Simulation summary

1. (100) InGa<sub>2</sub>Al<sub>3</sub>P<sub>6</sub> surface [C2], 17.6 Å slab: r2SCAN+D4 ionization energy 5.80 eV
2. (100) La<sub>2</sub>TaN<sub>3</sub>O surface [Immm], 9.9 Å slab: GGA-PBEsol ionization energy 3.06 eV
3. Mg3ZnO4 [Imm2], (100) surface, 8.7 Å film: r2SCAN+D3(BJ) ionization energy 5.28 eV
4. Sb<sub>2</sub>Te<sub>3</sub> (antimony telluride) [Fdd2], (110) slab, 9.5 Å slab: DFT-LDA ionization energy 4.69 eV
5. SnPtO<sub>4</sub>, neutral point defect V<sub>O</sub> (next to 1 Pt and 2 Sn) in a sheet, 36 atoms per supercell: HSEsol (remark: doubtful) ionization energy 7.94 eV
6. Y<sub>2</sub>CBr<sub>2</sub> [R-3m], two-dimensional structure, 2-layer: HSEsol+SOC ionization energy 6.17 eV
7. K2UO4 [I4/mmm], (001) surface, 13.2 Å film: GGA-PBEsol ionization energy 4.01 eV
8. (100) CdZn<sub>2</sub>S<sub>3</sub> surface [Imm2], 5.8 Å slab: HSE ionization energy 6.60 eV
9. (100) In<sub>2</sub>Ga<sub>2</sub>AlAs<sub>5</sub> surface [I-4m2], 8.2 Å slab: DFT-LDA ionization energy 5.11 eV
10. (11-20) NaLuO<sub>2</sub> surface [R-3m], 9.9 Å slab: r2SCAN+D3(BJ) ionization energy 4.36 eV
11. InAl2As2Sb [I-4m2], (100) surface, 8.5 Å film: GGA-PBEsol ionization energy 4.93 eV
12. TiRuO3 [P21/m], (100) surface, 10.4 Å film: GGA-PBEsol ionization energy 5.50 eV
13. Sn<sub>3</sub>S<sub>4</sub>Se<sub>2</sub>, neutral point defect Se<sub>Sn</sub> (next to 5 S and 1 Se) in a sheet, 27 atoms per supercell: r²SCAN ionization energy 6.50 eV
14. Zr<sub>3</sub>SSe<sub>5</sub> [P31m], two-dimensional structure, layer count 1: HSEsol ionization energy 6.33 eV
15. (100) ordered Mg<sub>0.5</sub>Zn<sub>0.5</sub>O surface [Pna2<sub>1</sub>], 11.3 Å slab: PBEsol+D3 ionization energy 5.47 eV
16. (11-20) ordered AlAs<sub>0.4</sub>Sb<sub>0.6</sub> surface [R3m], 4.2 Å slab: SOGGA ionization energy 5.30 eV